[v2-sregTM] IrCo2Cu2Al [Imm2], at 12 GPa: net spin moment = 0.51 μ_B/atom
[DFT-PBEsol] V2CoAuNi8 [P-4m2]: net spin moment = 0.12 μ_B/atom
[r2SCAN+rVV10] YbRuO3 [Pnma]: net spin moment = 0.40 μ_B/atom
[B1WC] C32H22CuN8O4S4 [P1]: net spin moment = 0.01 μ_B/atom
[DFT-PBEsol] ScTi2BiO6 [I4mm]: net spin moment = 0.13 μ_B/atom
[DFT-PBEsol] Zr2FeN [P6_3/mmc]: net spin moment = 0.20 μ_B/atom
[PBEsol+SOC] ReTe2Cl12 [P-1]: net spin moment = 0.20 μ_B/atom
[DFT-PBEsol] Fe2PbSi [P4/mmm]: net spin moment = 0.84 μ_B/atom